At the DFT-LDA level, the AbA BcB AbA BcB AbA polytype of 5-layer WS2 (stacking listed bottom to top, anions in uppercase) (remark: not checked against measurements; the LDA lacks long-range dispersion) shows a binding energy per interface between layers of 12.10 meV/Å^2. At the optB86b-vdW level, a parallel SnS2-on-ZrS2 heterobilayer sliding from the AbC AbC to the AbC BcA configuration (stacking listed bottom to top, anions in uppercase, layers strained to a common in-plane lattice constant) (remark: not checked against measurements; sensitive to the choice of valence shells) shows an interlayer binding energy (in AbC AbC stacking) of 21.16 meV/Å², a sliding barrier (out of AbC AbC stacking) of 24.75 meV per unit cell, a sliding barrier per area (out of AbC AbC stacking) of 2.131 meV/Å², a sliding barrier (out of AbC BcA stacking) of 6.49 meV per unit cell and a peak interlayer shear stress (out of AbC AbC stacking) of 428 MPa. At the optB86b-vdW level, an antiparallel bilayer of HfS2 on GaS sliding from AbbA BaC to AbbA CbA stacking (stacking listed bottom to top, anions in uppercase, layers strained to a common in-plane lattice constant) (remark: not checked against measurements; sensitive to the choice of valence shells) shows an interlayer binding energy (in AbbA CbA stacking) of 20.81 meV/Å², a sliding barrier (out of AbbA CbA stacking) of 21.50 meV per unit cell, a sliding barrier per area (out of AbbA CbA stacking) of 1.914 meV/Å², a sliding barrier (out of AbbA BaC stacking) of 6.83 meV per unit cell and a peak interlayer shear stress (out of AbbA CbA stacking) of 408 MPa. According to DFT-LDA, an antiparallel bilayer of H-WTe2 on H-MoTe2 sliding from AbA BaB to AbA CbC stacking (stacking listed bottom to top, anions in uppercase, layers strained to a common in-plane lattice constant) (remark: not checked against measurements; the LDA lacks long-range dispersion) has an interlayer binding energy E_b (AbA BaB stacking) of 15.71 meV/Å^2. At the rev-vdW-DF2 level, bilayer WSe2 (0° twist, sliding from AbA BcB to AbA CaC) (biaxially strained by +2%, stacking written from the bottom layer up, anion sites capitalized) (remark: not checked against measurements; sensitive to the choice of valence shells) shows a binding energy per area between adjacent layers of 21.98 meV/Å^2, a sliding energy barrier of 17.91 meV per unit cell, an E_barrier/A for interlayer sliding of 1.826 meV/Å^2 and an interlayer shear strength of 476 MPa. At the DFT-LDA level, an antiparallel bilayer of ZrSe2 sliding from AbC AcB to AbC BaC stacking (sites lettered from the bottom, anions in capitals) (remark: not checked against measurements; rough, as the gap is nearly or fully closed; the LDA lacks long-range dispersion) shows a binding energy per area between adjacent layers of 12.41 meV/Å^2. According to optB86b-vdW, AP-stacked bilayer HfS2 along the sliding path from AbC AcB to AbC BaC (stacking listed bottom to top, anions in uppercase) (remark: not checked against measurements; sensitive to the choice of valence shells) has a binding energy per area between adjacent layers of 20.71 meV/Å^2, a sliding energy barrier of 11.67 meV per unit cell, an E_barrier/A for interlayer sliding of 1.033 meV/Å^2 and an interlayer shear strength of 249 MPa. At the rev-vdW-DF2 level, monolayer BN on a polar monolayer of CuInP2Se6 (√7×√7 on 1×1 cells, rotated by 19°, the polar layer strained to fit, the polar layer's dipole away from BN, which lies on its side without the Cu) (remark: not checked against measurements) shows a binding energy per area between adjacent layers of 15.07 meV/Å^2, a vdW gap d_vdW (atomic plane to atomic plane) of 3.450 Å and an electrostatic potential difference (top vacuum minus bottom vacuum) of -0.146 V. At the DFT-LDA level, AP-stacked bilayer SnS2 along the sliding path from AbC AcB to AbC BaC (biaxially strained by -4%, stacking written from the bottom layer up, anion sites capitalized) (remark: not checked against measurements; the LDA lacks long-range dispersion) shows a binding energy per area between adjacent layers of 10.27 meV/Å^2. At the rev-vdW-DF2 level, 1L-GaS on polar 1L-CuInP2S6 (√3×√3 supercell stacked on 1×1 with a 30° rotation, lattice mismatch taken up by the polar layer, whose dipole points away from the GaS on its side without Cu) (remark: not checked against measurements) shows a binding energy per area between adjacent layers of 15.72 meV/Å^2, a vdW gap d_vdW (atomic plane to atomic plane) of 3.150 Å and an electrostatic potential difference (top vacuum minus bottom vacuum) of -0.409 V. According to rev-vdW-DF2, a 0°-aligned BN bilayer undergoing interlayer slip from Ab-Bc to Ab-Ca stacking (biaxially strained by -2%, stacking written from the bottom layer up, anion sites capitalized) (remark: not checked against measurements; sensitive to the choice of valence shells) has a binding energy per area between adjacent layers of 20.53 meV/Å^2, a sliding energy barrier of 3.83 meV per unit cell, an E_barrier/A for interlayer sliding of 0.731 meV/Å^2 and an interlayer shear strength of 256 MPa. According to DFT-LDA, a 4-layer MoSe2 slab with the stacking sequence AbA BcB AbA BcB (stacking listed bottom to top, anions in uppercase) (remark: not checked against measurements; the LDA lacks long-range dispersion) has a binding energy per interface between layers of 12.89 meV/Å^2. According to DFT-LDA, a 7-layer stack of H-MoTe2 in AbA BcB CaC AbA BcB CaC AbA stacking (sites lettered from the bottom, anions in capitals) (remark: not checked against measurements; the LDA lacks long-range dispersion) has a binding energy per interface between layers of 13.66 meV/Å^2. According to DFT-LDA, a 3-layer stack of GaSe in AbbA BccB AbbA stacking (stacking listed bottom to top, anions in uppercase) (remark: not checked against measurements; the LDA lacks long-range dispersion) has a binding energy per interface between layers of 8.90 meV/Å^2. According to optB86b-vdW, a parallel SnSe2-on-ZrSe2 heterobilayer sliding from the AbC AbC to the AbC BcA configuration (stacking listed bottom to top, anions in uppercase, layers strained to a common in-plane lattice constant) (remark: not checked against measurements; sensitive to the choice of valence shells) has an interlayer binding energy (in AbC AbC stacking) of 22.07 meV/Å², a sliding barrier (out of AbC AbC stacking) of 28.89 meV per unit cell, a sliding barrier per area (out of AbC AbC stacking) of 2.315 meV/Å², a sliding barrier (out of AbC BcA stacking) of 5.85 meV per unit cell and a peak interlayer shear stress (out of AbC AbC stacking) of 430 MPa. According to optB86b-vdW, an antiparallel bilayer of ZrS2 on GaSe sliding from AbbA BaC to AbbA CbA stacking (stacking listed bottom to top, anions in uppercase, layers strained to a common in-plane lattice constant) (remark: not checked against measurements; sensitive to the choice of valence shells) has an interlayer binding energy (in AbbA CbA stacking) of 20.64 meV/Å², a sliding barrier (out of AbbA CbA stacking) of 22.59 meV per unit cell, a sliding barrier per area (out of AbbA CbA stacking) of 1.893 meV/Å², a sliding barrier (out of AbbA BaC stacking) of 6.79 meV per unit cell and a peak interlayer shear stress (out of AbbA CbA stacking) of 387 MPa. According to rev-vdW-DF2, a bilayer of WSSe (S-W-Se from the bottom) sliding from AbA BcB to AbA CaC stacking (stacking listed bottom to top, anions in uppercase) (remark: not checked against measurements; sensitive to the choice of valence shells) has an interlayer binding energy (in AbA BcB stacking) of 22.79 meV/Å², a sliding barrier (out of AbA BcB stacking) of 19.66 meV per unit cell, a sliding barrier per area (out of AbA BcB stacking) of 2.171 meV/Å², a sliding barrier E_b from the AbA CaC state of 12.15 meV per unit cell and a peak interlayer shear stress (out of AbA BcB stacking) of 558 MPa. According to DFT-LDA, a 3-layer stack of MoS2 in AbA CaC AbA stacking (sites lettered from the bottom, anions in capitals) (remark: not checked against measurements; the LDA lacks long-range dispersion) has a binding energy per interface between layers of 12.67 meV/Å^2. According to rev-vdW-DF2, a bilayer of α-In2Se3-type Ga2Se3 (fourfold side down) on α-In2Se3-type Ga2Se3 (fourfold side up) sliding from AcBbA BcCaB to AcBbA CaAbC stacking (stacking listed bottom to top, anions in uppercase) (remark: not checked against measurements; sensitive to the choice of valence shells) has a binding energy per area between adjacent layers of 15.85 meV/Å^2 and an interlayer shear strength of 280 MPa. At the DFT-LDA level, a stack of MoS2, WS2 and MoS2 (bottom to top) in AbA CaC AcA stacking (sites lettered from the bottom, anions in capitals, strained to a common lattice) (remark: not checked against measurements; the LDA lacks long-range dispersion) shows a binding energy per interface between layers of 12.58 meV/Å^2. At the optB86b-vdW level, a bilayer of H-MoSTe (S-Mo-Te from the bottom) on WSe2 sliding from AbA BaB to AbA CbC stacking (sites lettered from the bottom, anions in capitals, strained to a common lattice) (remark: not checked against measurements; sensitive to the choice of valence shells) shows an interlayer binding energy E_b (AbA BaB stacking) of 25.16 meV/Å^2, a sliding barrier E_b from the AbA BaB state of 19.77 meV per unit cell, a barrier height per area ΔE/A for sliding out of AbA BaB stacking of 2.075 meV/Å^2, an energy barrier to leaving the AbA CbC stacking order by sliding of 10.03 meV per unit cell and a maximum interlayer shear stress for sliding out of AbA BaB stacking of 478 MPa. According to rev-vdW-DF2, single-layer MoS2 stacked on polar single-layer Ga2S3 with the α-In2Se3 structure (30°-twisted 2×2-on-√3×√3 heterostructure, misfit strain in the polar layer, its octahedral side in contact, its dipole directed away from MoS2) (remark: not checked against measurements) has a binding energy per area between adjacent layers of 16.00 meV/Å^2, a vdW gap d_vdW (atomic plane to atomic plane) of 3.310 Å and an electrostatic potential difference (top vacuum minus bottom vacuum) of -1.395 V. At the optB86b-vdW level, AP-stacked bilayer PtSe2 along the sliding path from AbC AcB to AbC BaC (biaxially strained by +4%, stacking written from the bottom layer up, anion sites capitalized) (remark: not checked against measurements; sensitive to the choice of valence shells) shows a binding energy per area between adjacent layers of 26.34 meV/Å^2, a sliding energy barrier of 35.23 meV per unit cell, an E_barrier/A for interlayer sliding of 2.733 meV/Å^2 and an interlayer shear strength of 615 MPa. At the rev-vdW-DF2 level, a bilayer of MoSSe (Se-Mo-S from the bottom) on WSe2 sliding from AbA BaB to AbA CbC stacking (stacking listed bottom to top, anions in uppercase, layers strained to a common in-plane lattice constant) (remark: not checked against measurements; sensitive to the choice of valence shells) shows an interlayer binding energy E_b (AbA BaB stacking) of 23.03 meV/Å^2, a sliding barrier E_b from the AbA BaB state of 30.54 meV per unit cell, a barrier height per area ΔE/A for sliding out of AbA BaB stacking of 3.313 meV/Å^2, an energy barrier to leaving the AbA CbC stacking order by sliding of 2.70 meV per unit cell and a maximum interlayer shear stress for sliding out of AbA BaB stacking of 668 MPa. At the r2SCAN+rVV10 level, monolayer SnS2 on a polar monolayer of α-In2Se3-type Ga2S3 (1×1 on 1×1 cells, the polar layer strained to fit, the polar layer's dipole away from SnS2, which lies on its sixfold side) (remark: not checked against measurements) shows a binding energy per area between adjacent layers of 16.07 meV/Å^2, a vdW gap d_vdW (atomic plane to atomic plane) of 3.070 Å, an electrostatic potential difference (top vacuum minus bottom vacuum) of -1.535 V and a Δn_e (polar layer → SnS2) of 0.17 ×10¹² cm⁻². According to DFT-LDA, monolayer PtSe2 on monolayer GaSe in parallel alignment, on sliding from AbbA BcA to AbbA CaB registry (stacking listed bottom to top, anions in uppercase, layers strained to a common in-plane lattice constant) (remark: not checked against measurements; the LDA lacks long-range dispersion) has an interlayer binding energy (in AbbA CaB stacking) of 11.41 meV/Å². According to r2SCAN+rVV10, 1L-HfS2 on polar 1L-CuInP2S6 (√3×√3 overlayer rotated by 30° on a 1×1 polar layer strained to match it, the polar layer's out-of-plane polarization pointing into HfS2, which sits on the side holding the Cu) (remark: not checked against measurements) has a binding energy per area between adjacent layers of 17.65 meV/Å^2, a vdW gap d_vdW (atomic plane to atomic plane) of 3.070 Å, an electrostatic potential difference (top vacuum minus bottom vacuum) of 0.559 V and a Δn_e (polar layer → HfS2) of 0.39 ×10¹² cm⁻². According to rev-vdW-DF2, monolayer SnS2 on a polar monolayer of α-In2Se3-type Ga2Se3 (1×1 on 1×1 cells, the polar layer strained to fit, the polar layer's dipole towards SnS2, which lies on its fourfold side) (remark: not checked against measurements; rough, as the gap is nearly or fully closed) has a binding energy per area between adjacent layers of 18.26 meV/Å^2 and a vdW gap d_vdW (atomic plane to atomic plane) of 3.060 Å. According to rev-vdW-DF2, a bilayer of α-In2Se3 (fourfold side up) on α-In2Se3 (fourfold side down) sliding from AbBcA BaCcB to AbBcA CbAaC stacking (at +1% biaxial strain, sites lettered from the bottom, anions in capitals) (remark: not checked against measurements; sensitive to the choice of valence shells) has a binding energy per area between adjacent layers of 17.36 meV/Å^2 and an interlayer shear strength of 372 MPa. At the optB86b-vdW level, monolayer GaSe-type AlS on a polar monolayer of CuInP2S6 (√3×√3 on 1×1 cells, rotated by 30°, the polar layer strained to fit, the polar layer's dipole towards GaSe-type AlS, which lies on its side with the Cu) (remark: not checked against measurements) shows a binding energy per area between adjacent layers of 20.93 meV/Å^2, a vdW gap d_vdW (atomic plane to atomic plane) of 3.160 Å and an electrostatic potential difference (top vacuum minus bottom vacuum) of 0.494 V. At the DFT-LDA level, an antiparallel bilayer of MgCl2 on H-MoTe2 sliding from AbA BaC to AbA CbA stacking (stacking listed bottom to top, anions in uppercase, layers strained to a common in-plane lattice constant) (remark: not checked against measurements; the LDA lacks long-range dispersion) shows an interlayer binding energy E_b (AbA BaC stacking) of 7.88 meV/Å^2. At the DFT-LDA level, a parallel PtS2-on-HfS2 heterobilayer sliding from the AbC AbC to the AbC BcA configuration (stacking listed bottom to top, anions in uppercase, layers strained to a common in-plane lattice constant) (remark: not checked against measurements; the LDA lacks long-range dispersion) shows an interlayer binding energy (in AbC AbC stacking) of 14.32 meV/Å².